First-principles data

- GaYZn [P63/mmc, no. 194], r2SCAN-relaxed structure: r2SCAN + Boltzmann transport with a constant mean free path (remark: this method missed its lab check; the bands' parts of the mean Hall coefficient nearly cancel, so unequal scattering could change even its sign) apparent carrier concentration from the magnitude of the mean Hall coefficient at 295 K 16.6 ×10²² cm⁻³, Hall mobility μH at 295 K per nanometer of mean free path 0.187 cm²/Vs
- LaNiGa2 [Cmmm], r2SCAN structure, axes a < c < b: PBEsol + Boltzmann transport with a constant mean free path (remark: the same calculation in r2SCAN missed its lab check; so anisotropic that a polycrystal's value can lie far from the mean) apparent carrier concentration from the magnitude of the mean Hall coefficient at 295 K 6.44 ×10²² cm⁻³, Hall mobility μH at 295 K per nanometer of mean free path 0.728 cm²/Vs
- LuIrSn [P-62m], r2SCAN structure: PBEsol + Boltzmann transport with a constant mean free path (remark: the same calculation in r2SCAN missed its lab check; so anisotropic that a polycrystal's value can lie far from the mean) apparent carrier concentration from the magnitude of the mean Hall coefficient at 295 K 1.39 ×10²² cm⁻³, Hall mobility μH at 295 K per nanometer of mean free path 2.65 cm²/Vs
- Ge2LaRh2 [I4/mmm, no. 139], r2SCAN-relaxed structure: HSE06 + Boltzmann transport with a constant mean free path (remark: the same calculation in r2SCAN missed its lab check; so anisotropic that a polycrystal's value can lie far from the mean) apparent carrier concentration from the magnitude of the mean Hall coefficient at 295 K 3.12 ×10²² cm⁻³, Hall mobility μH at 295 K per nanometer of mean free path 1.08 cm²/Vs
- PSb3Zr5 [P63/mcm, no. 193], r2SCAN-relaxed structure: HSE06 + Boltzmann transport with a constant mean free path (remark: the same calculation in r2SCAN missed its lab check) apparent carrier concentration from the magnitude of the mean Hall coefficient at 295 K 1.40 ×10²² cm⁻³, Hall mobility μH at 295 K per nanometer of mean free path 2.18 cm²/Vs
- Ga2La [P6/mmm, no. 191], r2SCAN-relaxed structure: r2SCAN + Boltzmann transport with a constant mean free path (remark: this method missed its lab check; the lattice has imaginary phonons at 295 K in one or more functionals; the bands' parts of the mean Hall coefficient nearly cancel, so unequal scattering could change even its sign) apparent carrier concentration from the magnitude of the mean Hall coefficient at 295 K 16.2 ×10²² cm⁻³, Hall mobility μH at 295 K per nanometer of mean free path 0.207 cm²/Vs
- CsCl-type CdSc, r2SCAN-relaxed structure: HSE06 + Boltzmann transport with a constant mean free path (remark: the same calculation in r2SCAN missed its lab check) apparent carrier concentration from the magnitude of the mean Hall coefficient at 295 K 4.28 ×10²² cm⁻³, Hall mobility μH at 295 K per nanometer of mean free path 1.21 cm²/Vs
- CaPtSi [P213, no. 198], r2SCAN-relaxed structure: LAK + Boltzmann transport with a constant mean free path (remark: the same calculation in r2SCAN missed its lab check) apparent carrier concentration from the magnitude of the mean Hall coefficient at 295 K 0.661 ×10²² cm⁻³, Hall mobility μH at 295 K per nanometer of mean free path 2.50 cm²/Vs
- Li2ZnSi [P63/mmc], r2SCAN structure: PBEsol + Boltzmann transport with a constant mean free path (remark: the same calculation in r2SCAN missed its lab check; so anisotropic that a polycrystal's value can lie far from the mean) apparent carrier concentration from the magnitude of the mean Hall coefficient at 295 K 1.05 ×10²² cm⁻³, Hall mobility μH at 295 K per nanometer of mean free path 1.53 cm²/Vs
- PtSiY [Pnma, no. 62], r2SCAN-relaxed structure, b < a < c: HSE06 + Boltzmann transport with a constant mean free path (remark: the same calculation in r2SCAN missed its lab check; so anisotropic that a polycrystal's value can lie far from the mean) apparent carrier concentration from the magnitude of the mean Hall coefficient at 295 K 2.61 ×10²² cm⁻³, Hall mobility μH at 295 K per nanometer of mean free path 1.42 cm²/Vs
- titanium diarsenide (TiAs2) [Pnnm, no. 58], r2SCAN-optimized geometry with lattice parameters c < a < b: PBEsol + Boltzmann transport with a constant mean free path (remark: the same calculation in r2SCAN missed its lab check; so anisotropic that a polycrystal's value can lie far from the mean) apparent carrier concentration from the magnitude of the mean Hall coefficient at 295 K 0.455 ×10²² cm⁻³, Hall mobility μH at 295 K per nanometer of mean free path 2.44 cm²/Vs
- Nb3S6Sn [P63/mcm, no. 193], r2SCAN-relaxed structure: r2SCAN + Boltzmann transport with a constant mean free path (remark: this method missed its lab check; so anisotropic that a polycrystal's value can lie far from the mean; numerically unsure, as it hardly conducts in one direction) apparent carrier concentration from the magnitude of the mean Hall coefficient at 295 K 0.424 ×10²² cm⁻³
- RhGa3 [Cmcm], r2SCAN structure, axes a < c < b: r2SCAN + SOC + Boltzmann transport with a constant mean free path (remark: the same calculation in r2SCAN missed its lab check) apparent carrier concentration from the magnitude of the mean Hall coefficient at 295 K 2.77 ×10²² cm⁻³, Hall mobility μH at 295 K per nanometer of mean free path 1.39 cm²/Vs
- NaAuGe [Imm2], r2SCAN structure, axes a < b < c: r2SCAN + Boltzmann transport with a constant mean free path (remark: this method missed its lab check; so anisotropic that a polycrystal's value can lie far from the mean) apparent carrier concentration from the magnitude of the mean Hall coefficient at 295 K 2.20 ×10²² cm⁻³, Hall mobility μH at 295 K per nanometer of mean free path 1.49 cm²/Vs
- YNiGa [Pnma], r2SCAN structure, axes b < a < c: PBEsol + Boltzmann transport with a constant mean free path (remark: the same calculation in r2SCAN missed its lab check) apparent carrier concentration from the magnitude of the mean Hall coefficient at 295 K 2.44 ×10²² cm⁻³, Hall mobility μH at 295 K per nanometer of mean free path 1.62 cm²/Vs
- fluorite-type In2Pt, r2SCAN-relaxed structure: r2SCAN + Boltzmann transport with a constant mean free path (remark: this method missed its lab check) apparent carrier concentration from the magnitude of the mean Hall coefficient at 295 K 9.66 ×10²² cm⁻³, Hall mobility μH at 295 K per nanometer of mean free path 0.679 cm²/Vs
- GeHf2 [I4/mcm, no. 140], r2SCAN-relaxed structure: r2SCAN + Boltzmann transport with a constant mean free path (remark: this method missed its lab check; so anisotropic that a polycrystal's value can lie far from the mean) apparent carrier concentration from the magnitude of the mean Hall coefficient at 295 K 1.05 ×10²² cm⁻³, Hall mobility μH at 295 K per nanometer of mean free path 3.14 cm²/Vs
- η-TiNi3 [P63/mmc], r2SCAN structure: HSE06 + Boltzmann transport with a constant mean free path (remark: the same calculation in r2SCAN missed its lab check) apparent carrier concentration from the magnitude of the mean Hall coefficient at 295 K 2.96 ×10²² cm⁻³, Hall mobility μH at 295 K per nanometer of mean free path 0.520 cm²/Vs
- CaIrSn2 [Cmcm, no. 63], structure optimized with r2SCAN, axes chosen so that b > c > a: PBEsol + Boltzmann transport with a constant mean free path (remark: the same calculation in r2SCAN missed its lab check) apparent carrier concentration from the magnitude of the mean Hall coefficient at 295 K 1.69 ×10²² cm⁻³, Hall mobility μH at 295 K per nanometer of mean free path 1.85 cm²/Vs
- I3La3Ru [P21/m, no. 11], r2SCAN-relaxed structure, b < a < c: r2SCAN + SOC + Boltzmann transport with a constant mean free path (remark: the same calculation in r2SCAN missed its lab check; without dispersion, so weakly bound layers or chains may lie too far apart; its Fermi surface is small, so slight doping could change this greatly; it has a gap, or nearly one, in some functional, so may be no metal; so anisotropic that a polycrystal's value can lie far from the mean) apparent carrier concentration from the magnitude of the mean Hall coefficient at 295 K 0.0155 ×10²² cm⁻³, Hall mobility μH at 295 K per nanometer of mean free path 17.8 cm²/Vs
- Ca5Ge6Pd6 [Im-3m, no. 229], r2SCAN-relaxed structure: HSE06 + Boltzmann transport with a constant mean free path (remark: the same calculation in r2SCAN missed its lab check; the mean Hall coefficient's sign depends on the scattering that is assumed) apparent carrier concentration from the magnitude of the mean Hall coefficient at 295 K 1.53 ×10²² cm⁻³, Hall mobility μH at 295 K per nanometer of mean free path 1.92 cm²/Vs
- AgCuO2 [C2/m, no. 12], r²SCAN geometry, b < c < a setting: PBEsol + Boltzmann transport with a constant mean free path (remark: the same calculation in r2SCAN missed its lab check; it has a gap, or nearly one, in some functional, so may be no metal; the lattice has imaginary phonons at 295 K in one or more functionals; so anisotropic that a polycrystal's value can lie far from the mean) apparent carrier concentration from the magnitude of the mean Hall coefficient at 295 K 1.28 ×10²² cm⁻³, Hall mobility μH at 295 K per nanometer of mean free path 1.15 cm²/Vs
- Bi2Te3-type In2Te3 [R-3m], r2SCAN structure: r2SCAN + Boltzmann transport with a constant mean free path (remark: this method missed its lab check; without dispersion, so weakly bound layers or chains may lie too far apart; the bands' parts of the mean Hall coefficient nearly cancel, so unequal scattering could change even its sign; so anisotropic that a polycrystal's value can lie far from the mean) apparent carrier concentration from the magnitude of the mean Hall coefficient at 295 K 0.742 ×10²² cm⁻³, Hall mobility μH at 295 K per nanometer of mean free path 1.34 cm²/Vs
- BaGe2Ni2 [I4/mmm, no. 139], r2SCAN-relaxed structure: r2SCAN + SOC + Boltzmann transport with a constant mean free path (remark: the same calculation in r2SCAN missed its lab check; so anisotropic that a polycrystal's value can lie far from the mean) apparent carrier concentration from the magnitude of the mean Hall coefficient at 295 K 4.81 ×10²² cm⁻³, Hall mobility μH at 295 K per nanometer of mean free path 0.947 cm²/Vs
- 1T'-molybdenum(IV) telluride, r2SCAN-relaxed structure, b < a < c: LAK + Boltzmann transport with a constant mean free path (remark: the same calculation in r2SCAN missed its lab check; without dispersion, so weakly bound layers or chains may lie too far apart; its Fermi surface is small, so slight doping could change this greatly; so anisotropic that a polycrystal's value can lie far from the mean) apparent carrier concentration from the magnitude of the mean Hall coefficient at 295 K 0.0889 ×10²² cm⁻³, Hall mobility μH at 295 K per nanometer of mean free path 4.57 cm²/Vs
- gold diantimonide (AuSb2) [Pa-3, no. 205], r2SCAN-relaxed structure: HSE06 + Boltzmann transport with a constant mean free path (remark: the same calculation in r2SCAN missed its lab check) apparent carrier concentration from the magnitude of the mean Hall coefficient at 295 K 6.04 ×10²² cm⁻³, Hall mobility μH at 295 K per nanometer of mean free path 0.620 cm²/Vs
- Ni3Pb2S2 [R-3m, no. 166], r2SCAN-relaxed structure: r2SCAN + Boltzmann transport with a constant mean free path (remark: this method missed its lab check; the bands' parts of the mean Hall coefficient nearly cancel, so unequal scattering could change even its sign) apparent carrier concentration from the magnitude of the mean Hall coefficient at 295 K 1.17 ×10²² cm⁻³, Hall mobility μH at 295 K per nanometer of mean free path 1.56 cm²/Vs
- BCoMo [Pnma, no. 62], r2SCAN-relaxed structure, b < a < c: LAK + Boltzmann transport with a constant mean free path (remark: the same calculation in r2SCAN missed its lab check) apparent carrier concentration from the magnitude of the mean Hall coefficient at 295 K 2.82 ×10²² cm⁻³, Hall mobility μH at 295 K per nanometer of mean free path 0.618 cm²/Vs
- InNi2Sc [Fm-3m, no. 225], r2SCAN-relaxed structure: r2SCAN + SOC + Boltzmann transport with a constant mean free path (remark: the same calculation in r2SCAN missed its lab check) apparent carrier concentration from the magnitude of the mean Hall coefficient at 295 K 6.14 ×10²² cm⁻³, Hall mobility μH at 295 K per nanometer of mean free path 1.10 cm²/Vs
- Ga3Hf2 [Fdd2, no. 43], r2SCAN-optimized geometry with lattice parameters c < a < b: r2SCAN + Boltzmann transport with a constant mean free path (remark: this method missed its lab check) apparent carrier concentration from the magnitude of the mean Hall coefficient at 295 K 1.46 ×10²² cm⁻³, Hall mobility μH at 295 K per nanometer of mean free path 2.28 cm²/Vs
- Ga3Pt5 [Cmmm, no. 65], r2SCAN-optimized geometry with lattice parameters c < a < b: r2SCAN + Boltzmann transport with a constant mean free path (remark: this method missed its lab check; the lattice has imaginary phonons at 295 K in one or more functionals; so anisotropic that a polycrystal's value can lie far from the mean) apparent carrier concentration from the magnitude of the mean Hall coefficient at 295 K 2.19 ×10²² cm⁻³, Hall mobility μH at 295 K per nanometer of mean free path 1.96 cm²/Vs
- B4Co2Mo [Immm, no. 71], r²SCAN geometry, a < b < c setting: LAK + Boltzmann transport with a constant mean free path (remark: the same calculation in r2SCAN missed its lab check) apparent carrier concentration from the magnitude of the mean Hall coefficient at 295 K 4.60 ×10²² cm⁻³, Hall mobility μH at 295 K per nanometer of mean free path 0.926 cm²/Vs